Calculated properties

At the vdW-DF3-opt2 level, Bi4CdSe7 (P-3m1) shows a net magnetic moment of 0.00 μB/atom. According to Boltzmann equation in PET-MAD, on a structure that the potential relaxed and DFT didn't, copper titanium sulfide (Cu4TiS4) (No. 215) (temperature: 300) has a mean lattice thermal conductivity at 300 K by the Boltzmann equation in a learned potential of 3.59 W/(m K), a lattice thermal conductivity in its best direction at 300 K by the Boltzmann equation in a learned potential of 3.59 W/(m K), a lattice thermal conductivity in its worst direction at 300 K by the Boltzmann equation in a learned potential of 3.59 W/(m K), a ratio of the best direction's lattice thermal conductivity to the worst's at 300 K by the Boltzmann equation in a learned potential of 1.00, a mean lattice thermal conductivity with one isotope of each element at 300 K by the Boltzmann equation in a learned potential of 3.61 W/(m K) and a mean width of the phonons, as a share of their frequency, at 300 K by the Boltzmann equation in a learned potential of 6.4 %. According to r2SCAN, PtPb4 intermetallic (No. 125) has a net magnetic moment of 0.00 μB/atom. According to r2SCAN, for the best-conducting or the mean polarisation, Sr4NiHg intermetallic (No. 216) (wavelength: 633, thickness: 10) (remark: above a zero of ε1 at 1.18 eV that is too damped to count) has an energy of the lowest plasmon for the best-conducting or the mean polarisation of 6.71 eV.